We ran GGA-PBE on NbTaNa2O6 [R3, No. 146] ([0001] axis strained uniaxially by +0.5%) (remark: doubtful) and found that its direction-averaged hole mass mh (harmonic mean) is 3.285 m₀.

When an ultrathin sheet of tin(II) selenide (SnSe) is calculated with HSE06 hybrid DFT, the IP is 4.37 eV.